ScMgAl2 (I4/mmm, no. 139), (112) facet by r2SCAN+rVV10 -> surface formation energy 1.2 J m⁻²
Be2NiO3 (P42/mmc), (116) surface, no spin by r2SCAN -> surface formation energy 1.7 J m⁻²
Ta8CN7 (Fm-3m, no. 225), (311) facet by r2SCAN (remark: perhaps lowered by a distortion) -> surface formation energy 1.5 J m⁻²
Zr5Cu4 (I4/mmm), (103) surface by r2SCAN -> surface formation energy 1.9 J m⁻²